When AuBa2P(11-20) surface (R3m, no. 160) (9.1 Å film) is calculated with HSE, the electron affinity is 1.89 eV.

When Ag3Au(010) surface (Cmcm, no. 63) (9.9 Å film) is calculated with rMS-RPBEl, the work function is 4.45 eV.

When AuMgPdY(110) surface (F-43m, no. 216) (11.9 Å film) is calculated with optB86b-vdW, the computed band gap is 0.00 eV.

When a neutral Ru interstitial in BaRu2Ge2 (Fddd) (30-atom cell) is calculated with r²SCAN, the density of states within about 0.4 eV of the Fermi level is 0.432 states/eV per atom.

When a slab cut parallel to the (100) plane of Au3Pd8 (about 8 Å thick ({510} on the underlying cubic axes)) is calculated with HSE, the computed band gap is 0.00 eV.

We ran GGA-PBEsol on Fe_Cd in chalcopyrite cadmium silicon arsenide (I-42d, no. 122) (1 in 8) and found that its substitution energy is 1.38 eV.

We ran GGA-PBEsol on Cl8KNaTl2 (I-4, no. 82) and found that its volume is 28.1 Å³ per atom.

When Pd3PtSi8 (C2/m, no. 12) is calculated with AM05 (remark: doubtful: it includes the strain energy of another functional's geometry), the formation energy is -0.36 eV per atom.

We ran SevenNet-l3i5+D3(BJ) (machine-learned potential) on CuGaRhTa (F-43m, no. 216) and found that its formation energy is -0.36 eV per atom.

We ran HSE06+D3 on a sheet of Bi2Sb4SeTe8 (Cm) (1 layer) (remark: doubtful) and found that its ionization potential is 5.32 eV.

We ran MACE-MPA-0 (machine-learned potential) on V_Te (q = 0) (site 1 of 4) in Sb4Te7Y (P-3m1, no. 164) (36-atom cell, from the pure elements) (remark: doubtful: it includes the strain energy of another functional's geometry) and found that its formation energy is 1.25 eV.

When Ag2BrCl(010) surface (Fmm2, no. 42) (11.8 Å film) is calculated with GGA-PBEsol, the computed band gap is 1.63 eV.

When Ca_Rb in Br5CsMgRb2 (Immm, no. 71) (1 in 8) is calculated with MACE-MPA-0 (machine-learned potential), the substitution energy is -0.33 eV.

We ran GAM on Ca2In7La4SnSr2 (Cm, no. 8) (close pair) and found that its density of states within about 0.4 eV of the Fermi level is 0.850 states/eV per atom.

When a 2D slab of Bi2In2Sb2Te9 (Cm, no. 8) (2 layers) is calculated with PBEsol+D3, the ionization potential is 4.89 eV.

We ran r²SCAN+D3(BJ) on Cd2SeTe(110) surface (I-42d, no. 122) (8.9 Å film) and found that its ionization potential is 5.75 eV.

When Ga_Ge (next to 2 Ge, 7 Si, 3 Ti and 2 Zr) in Ge3Si5Ti3Zr (P2, no. 3) (1 in 9) is calculated with r²SCAN, the substitution energy is 0.21 eV.

When Cd_Sb in Ge2Nb5Sb (Fmmm, no. 69) (1 in 4) is calculated with GGA-PBEsol, the density of states within about 0.4 eV of the Fermi level is 0.502 states/eV per atom.

We ran AM05 on WVO4 (I41md) and found that its density of states within about 0.4 eV of the Fermi level is 0.404 states/eV per atom.

When Cr8V(110) surface (I4/mmm, no. 139) (12.0 Å film) is calculated with rMS-RPBEl, the density of states within about 0.2 eV of the Fermi level is 0.744 states/eV per atom.

We ran HSE06+D3(BJ) on V_Sr (q = 0) in H2S2Sr (P-3m1, no. 164) (45-atom cell, from the pure elements) (remark: doubtful: it includes the strain energy of another functional's geometry) and found that its formation energy is 9.29 eV.

We ran r²SCAN+SOC on Ir7Nb5 (Pmm2, no. 25) and found that its density of states within about 0.4 eV of the Fermi level is 0.787 states/eV per atom.

We ran r²SCAN on a slab cut parallel to the (110) plane of La8Zn (about 8 Å thick ({100} on the underlying cubic axes)) and found that its density of states within about 0.2 eV of the Fermi level is 1.363 states/eV per atom.

We ran r²SCAN+D3(BJ)-ATM on PdPt2(110) surface (I4/mmm, no. 139) (3.9 Å film) (remark: doubtful) and found that its density of states within about 0.2 eV of the Fermi level is 1.745 states/eV per atom.